Simulation summary

bond-breaking step CH₃OH* → CH₂OH* + H* on fluorine-precovered molybdenum (110), 7.1 F nm⁻², 1.12 nm² cell
functional: harmonic transition-state theory on RPBE//rev-vdW-DF2
remark: the barrier may be too high, as the path starts above the reactants' lowest state; the layer rearranges into a higher form than its reference, and a lower one may exist
200 °C forward rate constant, log10(k/s⁻¹): 2.3
300 °C forward rate constant, log10(k/s⁻¹): 4.1
400 °C forward rate constant, log10(k/s⁻¹): 5.4

amorphous-phase GeO₂, reaction Ge-O + HF → Ge-F + H-O of one molecule with one Ge-O bond, at one 1.77 Å bond picked for a low product, with the attacked Ge bonded to 4 O, and the leaving O to 2 Ge at an angle of 114° to the bond
functional: r2SCAN on r2SCAN+rVV10 geometries
remark: the same calculation in r2SCAN+rVV10 missed its lab check on reaction energies; a learned potential made the glass
overall reaction energy from the free gas molecule and guest-free glass to the product (negative if downhill): -0.86 eV

the reaction CH3CH* + O* → CH2CH* + OH* on Ir(111)
functional: rev-vdW-DF2
remark: this method missed its lab check
barrier height from the separately adsorbed reactants: 1.07 eV

substitutional F at the O site in a-InGaZnO with In:Ga:Zn = 10:1:1, at an O site originally bonded to Zn at 1.97 Å, In at 2.13 Å, Ga at 2.15 Å, In at 2.21 Å
functional: HSE06 (relaxed in HSE06)
remark: a learned potential made the glass; not checked against measurements; one site in one model
reaction energy Er for occupying the vacant O site from ½F₂ (charge state going from +2 to +1, electron chemical potential at the CBM, negative if downhill): -4.02 eV

gas-phase ion-pair formation e⁻ + GaMe(Me-amd) → Ga(Me-amd)⁺ + CH3⁻ + e⁻, Me-amd: N,N'-dimethylacetamidinato
functional: B2GP-PLYP-D3(BJ)//ωB97X-D3(BJ)
remark: not checked against measurements
thermochemical threshold at 0 K: 8.54 eV

CH₂/NiAl(110) adsorption system with a bare substrate, coverage 1.08 per nm², intact
functional: r2SCAN+rVV10
shortest bond length between an C atom of the adsorbate and an Al atom of the surface: 2.07 Å
shortest bond length between an C atom of the adsorbate and an Ni atom of the surface: 1.98 Å
maximum change in C–H bond length upon adsorption: 0.039 Å

m-HfO₂ (P21/c) with Si on 6.25% of cation sites, arranged so the dopants fill neighbouring cation planes in turn, the planes normal to the polar phase's b axis, stress-free, Hf30Si2O64 cell
functional: r2SCAN+rVV10
remark: not checked against measurements
calculated band gap (counting any defect levels): 4.67 eV

adsorbed Co(CH₂CHCH₂)(CO)₃ on Al/Co-terminated CoAl(110)
functional: detailed balance with unit sticking on rev-vdW-DF2
remark: this method missed its lab check on binding energies
common logarithm of the desorption rate coefficient k_des in s⁻¹ at 200 °C: 11.2
common logarithm of the desorption rate coefficient k_des in s⁻¹ at 300 °C: 12.4
common logarithm of the desorption rate coefficient k_des in s⁻¹ at 400 °C: 13.2

beryllium–nitrogen neutral-atom pair in isolation, lowest electronic state found, spin-unrestricted
functional: scalar-relativistic r2SCAN
mean-square total spin ⟨S²⟩ at a distance of 1.2 Å: 0.76
mean-square total spin ⟨S²⟩ at a distance of 1.3 Å: 1.08

non-polar orthorhombic Hf₀.₅Zr₀.₅O₂ (space group Pbcn) co-doped with 12.5 cat.% Y and 12.5 cat.% Ta, stress-free, one quasi-random Hf12Zr12Y4Ta4O64 cell
functional: r2SCAN+rVV10
remark: not checked against measurements
shortest axis of the pseudocubic unit cell: 4.983 Å
intermediate-length cell edge in the pseudocubic setting: 5.209 Å
longest pseudocubic lattice constant: 5.676 Å

the transition state of the gas-phase reaction MoCp2 + HOSiH2OSiH2OH → MoH(OSiH2OSiH2OH)Cp2, triplet path; second reactant: a molecular model of a pair of neighbouring silanols; surface modeled: silica
functional: ωB97X-D3(BJ)
absolute frequency of the imaginary mode: 692 cm-1
Hirshfeld charge of the first reactant fragment: 0.61 e
total spin population on the atoms of the first reactant: 1.89

gaseous MoI, name: molybdenum monoiodide
functional: B2GP-PLYP-D3(BJ)//ωB97X-D3(BJ)
remark: not checked against measurements; probably a little low, as the bonds to iodine come out too short
E(neutral) − E(anion) with both at the neutral equilibrium geometry: 1.13 eV
anion vertical detachment energy: 1.39 eV

an isolated pair of neutral Nb and Tl atoms, lowest electronic state found, positive if the Tl end is positive
functional: scalar-relativistic r2SCAN
dipole moment μ at an interatomic distance of 0.35 Å: -1.15 D
dipole moment μ at an interatomic distance of 0.4 Å: -3.81 D
dipole moment μ at an interatomic distance of 0.45 Å: -1.43 D
dipole moment μ at an interatomic distance of 0.5 Å: -3.22 D
dipole moment μ at an interatomic distance of 0.6 Å: -5.08 D
dipole moment μ at an interatomic distance of 0.7 Å: -5.98 D

β-Si3N4(0001) with 6.0 OH and 6.0 NH per nm², etch step (*N)SiF3 + HF(g) + HF(g) → *NH + HF(g) + SiF4(g) (HF breaking the last Si-N back bond, with a second HF as the proton's relay; once the site has reacted with 2 HF), 1.50 nm² cell
functional: r2SCAN+rVV10
remark: one edge is a state of the slab's back; the surface is metastable, as it has a lower form
E_HOMO (slab, before reaction, vs. vacuum): -6.47 eV
E_LUMO (slab, before reaction, vs. vacuum): -1.87 eV

gaseous BCl(NEtMe), name: chloro(ethylmethylamido)boron
functional: ωB97M-V//ωB97X-D3(BJ)
remark: not checked against measurements
vertical ionization energy: 7.64 eV
adiabatic ionisation potential (AIP): 6.11 eV
E(neutral) − E(anion) with both at the neutral equilibrium geometry: 0.15 eV
adiabatic electron affinity: 0.66 eV
anion vertical detachment energy: 1.24 eV

the reaction COH* → CO* + H* on Si-terminated hexagonal MoSi2(10-11)
functional: RPBE//rev-vdW-DF2
activation barrier relative to the adsorbed reactant: 0.81 eV

threefold-coordinated Si with two C and one N neighbours and an unpaired dangling bond, near the nitrided SiO₂/4H-SiC(112̄0) interface, 0.6 Å into the 4H-SiC from interface 2, total charge 0, reaction: Si• + NH3 → Si-NH2 + H
functional: r2SCAN + transition-state theory with a kT/h prefactor
remark: one path at one site in one model; the bonds that change differ from those named; not checked against measurements
log10(k_forward [s⁻¹]), ZPE included, at 125 °C: -6.2
log10(k_forward [s⁻¹]), ZPE included, at 400 °C: 1.9
log10 of the backward rate constant in s⁻¹, including ZPE correction, at 125 °C: 4.7
log10 of the backward rate constant in s⁻¹, including ZPE correction, at 400 °C: 8.3

gaseous Ru(acac)3, name: tris(acetylacetonato)ruthenium
functional: r2SCAN-D4//ωB97X-D3(BJ)
remark: not checked against measurements
vertical ionization energy: 6.24 eV
adiabatic ionisation potential (AIP): 6.09 eV
E(neutral) − E(anion) with both at the neutral equilibrium geometry: 1.42 eV
adiabatic electron affinity: 1.57 eV
anion vertical detachment energy: 1.70 eV

the aqueous cleavage of the Ge-Si bond of Ge(SiH3)2(OH)-SiH3 (a cluster model of SiGe) by OH⁻, 3 further explicit waters, etchant at 1 mol/L, direct path with no adduct
functional: ωB97M-V/SMD//B3LYP-D4
remark: this method missed its lab check; ωB97M-V's barriers for Ge and SiGe are far above those from measured etch rates
Gibbs free energy barrier at 25 °C (largest rise from the reactants or any preceding minimum): 87.4 kJ/mol
decadic logarithm of the Eyring–Polanyi rate per bond in s⁻¹ at 25 °C with etchant at 1 mol dm⁻³: -2.5
log k2 (Eyring, per bond, k2 in M⁻¹ s⁻¹, 25 °C, infinite dilution): -2.5

GaCl3 adsorbed on Ru(0001), with a quarter layer of O in hcp hollows (2×2), coverage 0.99 per nm², intact
functional: r2SCAN+rVV10
remark: at best metastable, as a reacted form is lower in r2SCAN+rVV10
adsorption-induced deformation energy of the surface: 0.18 eV
deformation energy of the adsorbate: 0.59 eV
interaction energy between the distorted adsorbate and distorted surface: -2.88 eV
ΔEc,nl on adsorption (nonlocal dispersion term): -0.50 eV
adsorption ΔZPE: 0.02 eV
largest harmonic wavenumber of the adsorbed species: 444 cm-1

I⁻ formation from gaseous SnH₃I by electron-induced ion-pair dissociation, leaving SnH₃⁺
functional: r2SCAN-D4//ωB97X-D3(BJ)
remark: not checked against measurements
thermochemical threshold at 0 K: 7.46 eV

amorphous Al₂O₃ (7.2 F nm⁻²), reaction AlBr* + 2 F* → Al vacancy + AlF2Br(g) at a top Al atom (originally bonded to 2 O and 2 F), 1.11 nm² cell
functional: RPBE//r2SCAN+rVV10
remark: not checked against measurements; one patch of a glass that a learned potential made; the surface is metastable, as it has a lower form
ΔE_des of the etch product: 1.62 eV

gaseous BiS⁺, singlet, cation of: bismuth monosulfide
functional: ωB97X-D3(BJ)
distance between Bi and S: 2.187 Å

the reaction SiClI* → SiCl* + I* on Si-terminated IrSi(011) (axes b < a < c)
functional: harmonic transition-state theory on r2SCAN+rVV10//rev-vdW-DF2
remark: the same calculation in rev-vdW-DF2 missed its lab check on barriers; no saddle, as the path falls straight to the products
200 °C forward rate constant, log10(k/s⁻¹): 9.4
300 °C forward rate constant, log10(k/s⁻¹): 10.0
400 °C forward rate constant, log10(k/s⁻¹): 10.4
log10 kb (s⁻¹ per site, unit coverages) at 300 °C: 10.4

a-GaZnO (Ga:Zn = 1:5), O atom (neighbours Zn at 1.98 Å (which has 3 O), Zn at 1.99 Å (4 O), Zn at 2.01 Å (4 O), Zn at 2.07 Å (4 O); 2.41 Å from the defect) at an O vacancy holding two H (charge +1; as two H on metals; the missing O was bonded to 2 Ga and 1 Zn; nearest metals Ga at 1.7 Å, Zn at 1.8 Å, Ga at 2.9 Å, Zn at 3.5 Å and Zn at 3.5 Å)
functional: HSE06 on r2SCAN geometries
remark: a learned potential made the glass; this form is never the stable one in HSE06
s-projected atomic spin population (PAW sphere): 0.005 electrons
spin-up minus spin-down p occupancy of the atom's PAW sphere: 0.120 electrons

a-In–Ga–Zn–O with cation ratio In:Ga:Zn = 2:1:2, In atom (neighbours O at 2.16, 2.18, 2.18, 2.18 and 2.22 Å; nearest metal Zn at 3.05 Å; 1.96 Å from the defect) with the most spin in its sphere at an O vacancy (charge +1; the missing O was bonded to 2 In and 1 Zn; nearest metals In at 2.0 Å, In at 2.1 Å, Zn at 2.3 Å, Zn at 2.9 Å and Ga at 3.6 Å)
functional: LAK on r2SCAN geometries
remark: a learned potential made the glass; it may ionize in a larger cell; this form is never the stable one in HSE06
s-projected atomic spin population (PAW sphere): 0.062 electrons
spin-up minus spin-down p occupancy of the atom's PAW sphere: 0.046 electrons
spin-up minus spin-down d occupation in the atom's PAW sphere: 0.006 electrons

polar orthorhombic (Pca21) ZrO₂ with In on 6.25% of the cation sites and Ta on 6.25% of the cation sites, stress-free, one quasi-random Zr28In2Ta2O64 cell
functional: GGA-PBEsol
remark: not checked against measurements
a-axis length: 5.257 Å
lattice constant b: 5.044 Å
c: 5.070 Å

otherwise H-covered Ge(001)-2×1, with its top layer of Si, band of the scissor of SiH2 bonded to two Ge (one mode per cell) at the reacting site before the step Cl* + H* → HCl(g) (with both atoms from the first of two neighbouring top atoms that aren't dimerised (SiH-Cl and SiH-H); each site atom also has an outer H), 2.6 nm² cell
functional: r2SCAN+rVV10
remark: not checked against measurements; this method's intensities are noisy on Si and Ge, and weak ones by twofold or more
infrared intensity per cell for polarization perpendicular to the surface: 27 km/mol

gas-phase dissociative ionization e⁻ + Ta(NtBu)(NEtMe)2 → Ta(NEtMe)2 + NtBu⁺ (rearranged) + 2 e⁻
functional: B2GP-PLYP-D3(BJ)//ωB97X-D3(BJ)
remark: not checked against measurements
thermochemical threshold at 0 K: 12.15 eV

N_O in amorphous Ga-Zn oxide (Ga:Zn = 1:1), at an O site originally bonded to Ga at 1.92 Å, Ga at 1.96 Å, Zn at 2.00 Å, Zn at 2.21 Å, Fermi level at the conduction band minimum, against ½N2 and ½O2
functional: r²SCAN
remark: a learned potential made the glass; not checked against measurements, and a related check on crystals missed; a single hole may be bound too weakly; one site in one model
charged-state formation energy (q = 0): 4.68 eV

wurtzite aluminum nitride, antisite aluminum on the nitrogen sublattice (Al_{N}), charge -1, spin 1/2, about Cs symmetry, nucleus: N with 4 Al at 1.86 to 1.91 Å, 3.15 Å from the atom with the most spin, mean of 2 alike
functional: r2SCAN on HSE06 geometries
remark: in a test radical the isotropic part was over 25% off the all-electron value
¹⁴N isotropic hyperfine coupling constant: 24.2 MHz
axial part b of the ¹⁴N hyperfine interaction (A∥ = a_iso + 2b): 3.55 MHz

LaLuO₃ crystallizing in the ilmenite structure type, stress-free
functional: GGA-PBEsol
remark: not checked against measurements; the ilmenite-type cell's phonons weren't tested
ΔE vs. perovskite: 371.1 meV per formula unit